DFT results

orthorhombic TaV2ZrSi8 (space group #21) | GGA-PBE | ΔHf: -0.4 eV atom⁻¹
monoclinic Sn4SiGe3 (space group #6) | r2SCAN+rVV10 (remark: doubtful: it includes the strain energy of another functional's geometry) | ΔHf: 0.1 eV atom⁻¹